Simulation summary

r2SCAN meta-GGA gives the (211) surface of PdSe (P42/m) a surface energy of 0.8 J m-2.
r2SCAN meta-GGA gives TlCuZn14S16 (I-42m) an ε_elec from r2SCAN of 6.19.